DFT results

Formula	Symmetry	System	Theory	Remark	E_surf [J/m²]
tetragonal Mo2Co	I4/mcm, no. 140	(101) surface, 7.4 Å thick layer	PET-OMat-S (machine-learned potential)	-	2.9
TiAu4	I4/m	(110) surface, 9.1 Å film	WC	doubtful: it includes the strain energy of another functional's geometry	1.5